First-principles data

crystal	system	theory	result
gas-phase reaction Al(CH3CH(CH3)O)(CH3)2 + SiF(OSiH3)3 → Al(CH3CH(CH3)O)(CH3)F + Si(CH3)(OSiH3)3	second reactant: a molecular model of a fluoride; surface modeled: silica	ωB97X-D3(BJ)	reacting Al-C bond length in reactant 1 1.95 Å; MBO of the reacting Al–C bond in reactant 1 1.08; Al Hirshfeld charge (first reactant) 0.61 e; reacting Si-F bond distance in reactant 2 1.58 Å; MBO of the reacting Si–F bond in reactant 2 1.22; reaction-site Si charge in the second reactant from Hirshfeld population analysis 0.63 e
reactant complex of the gas-phase ligand exchange Ir(EtCp)(CO)2 + AlH3 → IrH(CO)2 + AlH2(EtCp)	multiplicity = 1	ωB97X-D3(BJ)	Al–C separation for the bond created by the reaction 3.14 Å; Al–C Mayer BO (bond made in the reaction) 0.07
an intermediate of the gas-phase ligand exchange MgCp2 + AlCl3 → MgCpCl + AlCpCl2	singlet, with both the old and the new bonds	ωB97X-D3(BJ)	Al–C separation for the bond created by the reaction 2.01 Å; Al–C Mayer BO (bond made in the reaction) 1.06
an intermediate of the gas-phase ligand exchange Pt(CH2CHCH2)2 + AlH3 → PtH(CH2CHCH2) + AlH2(CH2CHCH2)	singlet, with both the old and the new bonds	ωB97X-D3(BJ)	Al–C separation for the bond created by the reaction 2.03 Å; Al–C Mayer BO (bond made in the reaction) 0.90